Calculated properties

gas-phase dissociative ionization e⁻ + PCl2(NHtBu) → PCl2 + NHtBu⁺ (rearranged) + 2 e⁻ / B2GP-PLYP-D3(BJ)//ωB97X-D3(BJ) (remark: not checked against measurements) / thermochemical threshold at 0 K 8.21 eV
non-resonant production of the Lu⁺/S⁻ ion pair by electron impact on gaseous LuS / PBE0-D3(BJ)//ωB97X-D3(BJ) (remark: not checked against measurements) / thermochemical threshold at 0 K 8.74 eV
EI fragmentation LaS + e⁻ → S⁺ + La + 2e⁻ in the gas phase / PBE0-D3(BJ)//ωB97X-D3(BJ) (remark: not checked against measurements; includes a large, rough spin-orbit shift; an atom's spin-orbit lowering may be too small) / thermochemical threshold at 0 K 16.17 eV
dissociative electron attachment to gas-phase TaHCl2 yielding H⁻ and TaCl2 / CCSD(T)//ωB97X-D3(BJ) (remark: not checked against measurements; a ground state's spin is unsure) / thermochemical threshold at 0 K 2.33 eV
dissociative electron ionisation of an isolated RuO3F molecule giving neutral RuO2F, O⁺ and 2 outgoing electrons / B2GP-PLYP-D3(BJ)//ωB97X-D3(BJ) (remark: not checked against measurements) / thermochemical threshold at 0 K 16.69 eV
gas-phase dissociative ionization e⁻ + AlH(tBu) → Al(tBu) + H⁺ + 2 e⁻ / r²SCAN-D4//ωB97X-D3(BJ) (remark: not checked against measurements) / thermochemical threshold at 0 K 15.84 eV
gas-phase ion-pair formation e⁻ + Zn(OH)(hfac) → Zn(hfac)⁺ + OH⁻ + e⁻, hfac: hexafluoroacetylacetonato / PBE0-D3(BJ)//ωB97X-D3(BJ) (remark: not checked against measurements) / thermochemical threshold at 0 K 10.25 eV
SiF⁻ + NH2 channel of dissociative attachment to SiF(NH2) in the gas phase / B2GP-PLYP-D3(BJ)//ωB97X-D3(BJ) (remark: not checked against measurements) / thermochemical threshold at 0 K 3.81 eV